First-principles data

amorphous InGaZnO$_4$ with a low mass density of 5.24 g cm⁻³, Ga atom (bonded to 5 O at 1.84 to 2.13 Å), pristine structure from quench run 5; r2SCAN (remark: such values missed their lab check; a learned potential made the glass); nuclear quadrupole coupling constant C_Q of ⁷¹Ga 11.7 MHz; asymmetry η$_Q$ of the quadrupole coupling tensor 0.72